DFT results

- LaGaAl (P63/mmc), In substituting for Al, 1 in 8: rev-vdW-DF2 electronic density of states near the Fermi level (within about 0.4 eV) 0.606 states/eV per atom
- rhombohedral Al1 La1 Ni1 Pt1 (R3m): vdW-DF2 electronic density of states near the Fermi level (within about 0.4 eV) 0.589 states/eV per atom